## rhombohedral BeB6As3 (R-3)
r²SCAN results
net magnetization: 0.0 Bohr magnetons per atom

## Mn2Ni2GeSe (P-4m2)
r²SCAN results
net magnetization: 1.3 Bohr magnetons per atom

## orthorhombic TaRuP (Pnma)
r²SCAN results
net magnetization: 0.0 Bohr magnetons per atom

## cubic Li3TaSe4 (P-43m)
r²SCAN+rVV10 results
net magnetization: 0.0 Bohr magnetons per atom

## cubic NaPt3O4 (Pm-3n)
GGA-PBE results
net magnetization: 0.0 Bohr magnetons per atom

## triclinic ScWO4 (P-1)
r²SCANh results
net magnetization: 0.0 Bohr magnetons per atom

## tetragonal LiBO2 (P41212)
GGA-PBE results
net magnetization: 0.0 Bohr magnetons per atom

## trigonal Na2Fe3O5 (P-3m1)
r²SCAN+U results
remark: the magnetic order is undecided
net magnetization: 0.1 Bohr magnetons per atom